Calculated properties

thortveitite-type In2Ge2O7 [C2/m] / r²SCAN / D_calc 5.66 g/cc / energy relative to competing phases -5 meV/atom / cohesive energy (E_coh) 4.79 eV/atom
In3Se2S2 [C2/m] / r²SCAN / average volume per atom 24 Å3/atom
Ti8AlC4 [I4/m, #87] / r²SCAN+DMFT at 600 K with a fixed double counting / magnetic-ion character at the poorer band edge in DMFT, set to 0 if gapless or if a wide band determines the gap 0.00 %
Sc6Co2Ge [Immm], (110) surface, no spin / r²SCAN (remark: perhaps lowered by a distortion) / surface energy σ 1.4 J m⁻²